First-principles data

The band of the antisymmetric C-H stretch of CH3 bonded to Al (4 modes per cell) at the reacting site after the step O-SiMe3* + AlMe3 → O-AlMe2* + SiMe4 (earlier: SiMe3(NMe2) binds at O-H and loses NMe2 as HNMe2) on low-cristobalite SiO2(101) (single-silanol coverage: 4.9 nm⁻²) (computational cell 1.6 nm² in area) was studied in DFT (PBEsol) (remark: not checked against measurements; the product may have lower forms; rough, from few k-points), where its infrared intensity (per cell, summed over both in-plane directions) equals 36 km/mol.